| Formula | Symmetry | Theory | Imaginary dielectric function ε2 (interband only) at 0.5 eV | Imaginary dielectric function ε2 (interband only) at 0.75 eV | Imaginary dielectric function ε2 (interband only) at 1 eV | Imaginary dielectric function ε2 (interband only) at 1.25 eV | Imaginary dielectric function ε2 (interband only) at 1.5 eV | Imaginary dielectric function ε2 (interband only) at 2 eV |
|---|---|---|---|---|---|---|---|---|
| lanthanum nickel telluride La₂NiTe | R3̄m | r2SCAN+rVV10 | 48 | 30 | 12 | 8.6 | 9.2 | 8.6 |